Simulation summary

## acetylacetonate species RhO(acac) adsorbed on the (100) face of rhodium, acac: acetylacetonate
r²SCAN+rVV10//rev-vdW-DF2 results
remark: the same calculation in rev-vdW-DF2 missed its lab check
formation energy (against Rh(s), CH4(g), H2O(g) and H2(g)): 4.80 eV